formula, symmetry, case, theory, ionization potential [eV], experiment
TlAgBi2Se4, No. 166, (0001) slab, r2SCAN+rVV10, 4.21, -
YBiAl2O6, No. 26, (1 0 0) slab, r2SCAN meta-GGA, 5.03, -
BaSi(PO4)2, No. 12, (1 1 -2) slab, r2SCAN meta-GGA, 7.49, -
NaRuO2, C2/m, (111) surface, r2SCAN meta-GGA, 2.96, -
AlSi2C2N, No. 160, (11-20) slab, r2SCAN meta-GGA, 5.17, -
BaMn2As2, No. 139, (0 0 1) slab, r2SCAN meta-GGA, 1.44, -
Na4Sr(CN2)3, No. 229, (1 0 0) slab, r2SCAN meta-GGA, 3.48, -
2H-AlN, -, (10-10) slab, r2SCAN meta-GGA, 5.79, "AlN (P63mc): ionisation energy 9.5 eV (air-exposed epitaxial film, unchanged after sputter and anneal, synchrotron ARUPS)"
LuSb3O6, No. 7, (0 1 0) slab, r2SCAN meta-GGA, 5.67, -
Li4Al8Nb3VN16, P21, (10-1) surface, r2SCAN meta-GGA, 4.79, -
GeS2, P-4m2, (001) surface, r2SCAN meta-GGA, 5.94, -
NaSr2Y2AsS4, No. 12, (3 1 -2) slab, r2SCAN meta-GGA, 3.88, -